Simulation summary

Within r2SCAN, ScRh2Zn (P4/mmm) is found to have an interband ε2 (0.5 eV) of 20, an interband ε2 (0.75 eV) of 50, an interband ε2 (1 eV) of 24, an interband ε2 (1.25 eV) of 18, an interband ε2 (1.5 eV) of 19 and an interband ε2 (2 eV) of 17.
Pd$_{6}$Zn$_{2}$As (P4$_{2}$/mnm) was studied in r2SCAN, where its interband ε2 (3 eV) equals 11 and its interband ε2 (5 eV) equals 6.0.
Within r2SCAN, SrHgAl (Imm2) is found to have an interband ε2 (0.5 eV) of 13, an interband ε2 (0.75 eV) of 26, an interband ε2 (1 eV) of 41, an interband ε2 (1.25 eV) of 32, an interband ε2 (1.5 eV) of 18 and an interband ε2 (2 eV) of 24.
Within r2SCAN, FePd2Pt2 (I4/mmm) is found to have an interband ε2 (0.5 eV) of 106, an interband ε2 (0.75 eV) of 78, an interband ε2 (1 eV) of 51, an interband ε2 (1.25 eV) of 44, an interband ε2 (1.5 eV) of 37 and an interband ε2 (2 eV) of 22.
FeCoGaAl (I-4m2) was studied in r2SCAN, where its interband ε2 (0.5 eV) equals 18, its interband ε2 (0.75 eV) equals 22, its interband ε2 (1 eV) equals 23, its interband ε2 (1.25 eV) equals 33, its interband ε2 (1.5 eV) equals 29 and its interband ε2 (2 eV) equals 21.
Au2NbGa (P4/mmm) was studied in r2SCAN, where its interband ε2 (0.5 eV) equals 71, its interband ε2 (0.75 eV) equals 45, its interband ε2 (1 eV) equals 31, its interband ε2 (1.25 eV) equals 21, its interband ε2 (1.5 eV) equals 20 and its interband ε2 (2 eV) equals 22.
Within r2SCAN, YAgAu (Cmcm) is found to have an interband ε2 (0.5 eV) of 14, an interband ε2 (0.75 eV) of 9.9, an interband ε2 (1 eV) of 10, an interband ε2 (1.25 eV) of 15, an interband ε2 (1.5 eV) of 21 and an interband ε2 (2 eV) of 19.
Pd$_{5}$GeP (P4/mmm) was studied in r2SCAN, where its interband ε2 (0.5 eV) equals 28, its interband ε2 (0.75 eV) equals 25, its interband ε2 (1 eV) equals 40, its interband ε2 (1.25 eV) equals 31, its interband ε2 (1.5 eV) equals 30 and its interband ε2 (2 eV) equals 30.
ScMgPd (I4mm) was studied in r2SCAN, where its interband ε2 (0.5 eV) equals 49, its interband ε2 (0.75 eV) equals 57, its interband ε2 (1 eV) equals 41, its interband ε2 (1.25 eV) equals 26, its interband ε2 (1.5 eV) equals 21 and its interband ε2 (2 eV) equals 13.
Within r2SCAN, Pt$_{2}$Cu$_{5}$B (Pbam) is found to have an interband ε2 (0.5 eV) of 76, an interband ε2 (0.75 eV) of 35, an interband ε2 (1 eV) of 22, an interband ε2 (1.25 eV) of 16, an interband ε2 (1.5 eV) of 16 and an interband ε2 (2 eV) of 18.
Within r2SCAN+rVV10, CaZrSb$_{2}$ (R-3m) is found to have an interband ε2 (0.5 eV) of 2.0, an interband ε2 (0.75 eV) of 13, an interband ε2 (1 eV) of 23, an interband ε2 (1.25 eV) of 21, an interband ε2 (1.5 eV) of 19 and an interband ε2 (2 eV) of 6.6.
La$_{4}$Cu$_{2}$N (I4/mmm) was studied in r2SCAN, where its interband ε2 (3 eV) equals 8.3 and its interband ε2 (5 eV) equals 6.2.
Within r2SCAN, Pt2AuAl4 (C2/m) is found to have an interband ε2 (3 eV) of 9.0 and an interband ε2 (5 eV) of 7.7.
Within r2SCAN, YAg$_{2}$Sn$_{2}$ (P4/nmm) is found to have an interband ε2 (0.5 eV) of 21, an interband ε2 (0.75 eV) of 24, an interband ε2 (1 eV) of 32, an interband ε2 (1.25 eV) of 33, an interband ε2 (1.5 eV) of 31 and an interband ε2 (2 eV) of 25.
Within r2SCAN, YAuGa$_{5}$ (P4/mmm) is found to have an interband ε2 (3 eV) of 14 and an interband ε2 (5 eV) of 6.8.
Within r2SCAN, W$_{2}$Cr (I4/mmm) is found to have an interband ε2 (0.5 eV) of 43, an interband ε2 (0.75 eV) of 31, an interband ε2 (1 eV) of 23, an interband ε2 (1.25 eV) of 25, an interband ε2 (1.5 eV) of 32 and an interband ε2 (2 eV) of 28.